crystal & space group & case & functional & remark & result \\
\hline
CH$_{3}$CH$_{2}$I on the methylcyclopentadienyl-modified Ru(0001) slab (initial MeCp surface density 1.9 per nm²) & - & 1.59 nm² cell & optB88-vdW//rev-vdW-DF2 & the same calculation in rev-vdW-DF2 missed its lab check on clean surfaces & adsorption energy, with more negative values meaning stronger binding -1.21 eV \\
2H-WS$_{2}$ & P6$_{3}$/mmc & H$_{i}$-V$_{W}$ associate, 2H polytype, at the measured lattice, charge -2, Cs symmetry, local vibrational mode: the 2nd highest of 3, a bend or wag of H across its bond to S & r2SCAN & - & H→D isotope shift of the defect's harmonic vibrational frequency -196.5 cm^-1; ν(H)/ν(D) (harmonic, H → D at the defect) 1.382; harmonic isotope shift for ³²S → ³⁴S at an S atom 1.35 Å from the defect's H -0.7 cm^-1 \\
reaction SiH$_{2}$I$_{2}$* → SiH$_{2}$I* + I* on Si-terminated tetragonal MoSi$_{2}$(112) precovered with 4.0 PF$_{3}$ per nm² & - & 1.24 nm² cell & harmonic transition-state theory on optB88-vdW//rev-vdW-DF2 & the same calculation in rev-vdW-DF2 missed its lab check on clean surfaces' barriers; the layer has a lower arrangement that the search missed; the surface itself rearranges; counts from the reactant's rearranged layer; the top may be too high, as its layer is in a higher form than the reactant's; the search may have missed a lower arrangement of the layer; any barrier to entering the layer is left out; only an estimate, as no saddle converged & base-10 logarithm of the reaction probability per incident gas molecule at 300 °C, if not blocked by the layer -3.1 \\
Si3H8 adsorbed on Si-terminated IrSi(011) (axes b < a < c) precovered with 7.6 Cl per nm² & - & 1.57 nm² cell & rev-vdW-DF2 & this method missed its lab check on clean surfaces & adsorption energy, with more negative values meaning stronger binding -0.37 eV \\
dimerized Si(100)-(2×1) with one terminal Si-H bond per dimer atom & - & etch step (*Si)2(*SiH)SiH + F2(g) → (*Si)2SiHF + *SiHF (F2 breaking the Si-Si dimer bond; doped with As; As in place of a subsurface Si, two bonds from the site), 1.18 nm² cell & HSE06-D3(BJ)//r2SCAN+rVV10 & a state is metallic, and so sensitive to the k-mesh; for very heavy doping, and the dopant's effect is uncertain by about 0.1 eV; its electronic state is in doubt; its k-points omit Γ, so the gap may be too wide & computed thin-slab band gap including surface states after the reaction step and removal of any gaseous product 0.04 eV \\
transition state for the gas-phase ligand-exchange reaction WO2Cl2 + GeH4 → WH(O)2Cl + GeH3Cl & - & singlet pathway & ωB97X-D3(BJ) & - & modulus of the imaginary frequency ω‡ 268 cm^-1; bond length d_W–Ge of the additional bond between the two reacting species 3.23 Å; Mayer bond order for the additional inter-reactant W-Ge bond 0.15; overall charge on the first reactant's atoms by Hirshfeld (stockholder) partitioning -0.19 e \\
5-coordinated surface site of GaF$_{3}$ (01-12) & - & ligand transfer F* + BCl3 → Cl* + BFCl2, which hands Cl to a top Ga atom (originally bonded to 5 F; already with 2 Cl in place of as many F), 2.01 nm² cell & RPBE//r2SCAN+rVV10 & r2SCAN+rVV10 missed its lab check on barriers; a higher saddle may lie on the way; other bonds change too; the saddle covers only a later part of the step & transition-state energy relative to the separated reactants 1.34 eV \\
bare (0001)-oriented Co & - & band of the bend of CH bonded to two C and two Co (mixed with the bend of NH bonded to C and two Co; bend of CH bonded to two C; the higher in wavenumber of 2 such; one mode per cell) at the reacting site after the step aniline → NHPh* + H* (aniline dissociates at a bond to H), 0.8 nm² cell & rev-vdW-DF2 & such values missed their lab check in r2SCAN+rVV10; the product may have lower forms & vibrational frequency in the harmonic approximation 1243 cm^-1 \\
Ir & Fm-3m & pair of substitutional manganese (replacing iridium) and interstitial nitrogen atoms, 108-site supercell, 4.22 Å apart, sharing 1 host neighbour, N beside 4 Ir & RPBE on rescaled r2SCAN geometries & not checked against measurements; the functionals find different magnetic states & E$_{b}$ (positive if bound) 0.071 eV \\
layered hexagonal (held flat) AlN with Mg on 16.7% of the cation sites and Si on 16.7% of the cation sites & - & clamped to the wurtzite phase's (0001) plane at +1% biaxial strain, one quasi-random Al32Mg8Si8N48 cell & r2SCAN & not checked against measurements & energy difference from the wurtzite film, E − E$_{film}$(wurtzite) 371.8 meV per formula unit \\
zinc-blende Si$_{0.5}$Ge$_{0.5}$ & - & V$_{Si}$-P$_{Ge}$ associate, an ordered alloy, charge -1, C3v symmetry, atom: the defect's P, with 3 Si as neighbours & r2SCAN & the ground state's spin is unsure; another spin is lower in r2SCAN & largest principal self-force constant with all other atoms frozen 12.0 eV/Å²; middle eigenvalue of the on-site force-constant matrix with all other atoms held fixed 12.0 eV/Å²; on-site IFC (softest axis, other atoms fixed) 5.65 eV/Å² \\
hexagonal 4H-SiC(0001) with one OH per top-layer Si & - & ordered monolayer of the aminosilane C15H36N2Si (O-H* + R-SiMe2(NMe2) → O-SiMe2R* + HNMe2, R = 11-aminoundecyl), 2.44 molecules per nm², 1 per cell & rev-vdW-DF2 & this kind of calculation missed its lab check; on the hexagonally stacked one of this polytype's two terraces & film thickness from the topmost atom of the uncoated substrate to the topmost atom of the monolayer, ignoring hydrogen 9.7 Å \\
InP & - & Pd$_{In}$ defect, net spin 3 μB at charge 0 and 2 μB at charge -1 & r2SCAN + one-dimensional multiphonon theory with HSE06 coupling & the spin is unsure; from an extrapolated curve; other routes probably dominate; such values missed their lab check badly, and real capture can be far faster & electron capture cross section by direct multiphonon emission at room temperature for the defect in charge state 0 7.8e-20 cm²; direct multiphonon hole capture cross-section at room temperature, charge state -1 2.1e-17 cm² \\
amorphous In-Ga-Zn oxide (In:Ga:Zn = 1:1:2) & - & In atom (bonded to 6 O; 3.68 Å from the defect) at an O vacancy (charge 0; the missing O was bonded to 1 In, 1 Ga and 2 Zn; nearest metals Ga at 1.6 Å, In at 1.6 Å, Zn at 2.7 Å, Zn at 2.9 Å and Ga at 3.1 Å) & HSE06 on r2SCAN geometries & such values missed their lab check, which had only other elements; a learned potential made the glass & ¹¹⁵In C_Q -176 MHz \\
CuAu-type In$_{0.5}$Ga$_{0.5}$As & - & Hg$_{Ga}$ defect, In and Ga in alternate (001) planes (the real alloy is mostly random), charge -1, atom: Ga with 4 As at 2.42 to 2.49 Å, 4.2 Å from the defect & HSE06 ΔSCF on r2SCAN geometries & such values missed their lab check, which had only other elements; one k-point can split like atoms by about 0.3 eV & ΔBE(Ga 2p) vs. defect-free bulk -0.29 eV \\
interstitial hydrogen near the interface between Al$_{2}$O$_{3}$ and Si(001) & - & 0.0 Å into the amorphous Al2O3 from interface 2, the lower (001) face of Si against Al2O3, bonded to 1 Si at charge +1, bonded to 1 Si at charge -1 & TASK & one site in one model; shallow levels aren't counted & stable defect charge state q from VBM to CBM of Si -1 e \\